Simulation summary

At the HSE06 ΔSCF on r2SCAN+rVV10 geometries level, a surface Al atom (bonded to 5 O, and to C of the adsorbate; 1.6 Å below the adsorbate-free surface's top heavy atom) beside reacted AlMe3 (split into C2H6Al (on Al and O) and CH3 (on Al)) on α-Al2O3 with a hydroxylated (1-102) facet carrying terminal OH at 4.1 nm⁻² and bridged OH at 4.1 nm⁻² (surface coverage 0.82 nm⁻²) (remark: its lab check passed, but had no case like this; other products may be lower) shows a core-level Al 2p3/2 binding-energy shift (relative to the substrate's own line) of 0.35 eV.
According to r2SCAN ΔSCF on r2SCAN+rVV10 geometries, an Al atom (bonded to 2 C, and to F of the surface) of intact adsorbed AlMe3 on fluorinated m-HfO2(-111) at a coverage of 18.3 F atoms nm⁻² (surface coverage 0.76 nm⁻²) (remark: not checked against measurements; the surface is metastable, as it has a lower form; partly dissociated, with a bond stretched by over 18%; at best metastable, as a reacted form is lower; a bond of the surface opens) has a core-level Al 2p3/2 binding-energy shift (relative to Al bonded to 3 C in gaseous AlMe3) of 1.08 eV, an initial-state part of the Al 2p3/2 shift (relative to Al bonded to 3 C in gaseous AlMe3) of 2.18 eV and a final-state (screening) part of the Al 2p3/2 shift (relative to Al bonded to 3 C in gaseous AlMe3) of -1.10 eV.
According to HSE06 ΔSCF on r2SCAN+rVV10 geometries, an Al atom (in C2H6Al; bonded to 2 C, and to 2 O of the surface) of the adsorbed product of the step O-H* + AlMe3 → O-AlMe2* + CH4 on (0001)-oriented hexagonal La2O3 with a hydroxylated surface carrying 10.0 OH sites per nm² (surface coverage 0.83 nm⁻²) (remark: not checked against measurements; one of several forms of this termination; the surface is metastable, as it has a lower form; the product may have lower forms; a little less sure, as it converged slowly) has a core-level Al 2p3/2 binding-energy shift (relative to Al bonded to 3 C in gaseous AlMe3) of -3.12 eV.
At the r2SCAN ΔSCF on r2SCAN+rVV10 geometries level, an Al atom (bonded to 3 C, and to As of the surface) of intact adsorbed AlEt3 on bare GaAs (110) substrate (surface coverage 0.74 nm⁻²) (remark: not checked against measurements; partly dissociated, with a bond stretched by over 18%) shows a core-level Al 2p3/2 binding-energy shift (relative to Al bonded to 3 C in gaseous AlEt3) of -0.79 eV, an initial-state part of the Al 2p3/2 shift (relative to Al bonded to 3 C in gaseous AlEt3) of 1.37 eV and a final-state (screening) part of the Al 2p3/2 shift (relative to Al bonded to 3 C in gaseous AlEt3) of -2.16 eV.
At the PBEsol ΔSCF on r2SCAN+rVV10 geometries level, a surface Al atom (bonded to 3 N, and to C of the adsorbate; 0.2 Å above the adsorbate-free surface's top heavy atom) beside reacted SiMe3(NHSiMe3) (split into C5H16NSi2 (on Al and N) and CH3 (on Al)) on bare AlN (10-10) substrate (surface coverage 0.59 nm⁻²) (remark: its lab check passed, but had no case like this; other products may be lower) shows a core-level Al 2p3/2 binding-energy shift (relative to the substrate's own line) of 0.33 eV.
According to PBEsol ΔSCF on r2SCAN+rVV10 geometries, an Al atom (bonded to 2 C and Cl, and to O of the surface) of intact adsorbed AlMe2Cl on low-quartz SiO2(0001), bare, siloxane-terminated (surface coverage 0.70 nm⁻²) (remark: not checked against measurements) has a core-level Al 2p3/2 binding-energy shift (relative to Al bonded to 2 C and Cl in gaseous AlMe2Cl) of -1.48 eV.